Computed values

formula, space group, method, result
B4C4Nb7, #71, PBE, ρ 7.48 g/cc; signed distance to the hull of all other phases (positive above) -3 meV per atom; atomisation energy per atom 7.71 eV/atom; density of states at the Fermi energy 0.21 per eV per atom
mercuric bromoiodide, #198, r²SCAN+rVV10, ρ 5.93 g/cc; signed distance to the hull of all other phases (positive above) 55 meV per atom; atomisation energy per atom 1.61 eV/atom
caesium tetrafluoroaluminate, #88, r2SCAN, ρ 3.29 g/cc; atomisation energy per atom 4.88 eV/atom
O9ScY5, #8, r2SCAN, ρ 5.27 g/cc; signed distance to the hull of all other phases (positive above) 37 meV per atom; atomisation energy per atom 7.18 eV/atom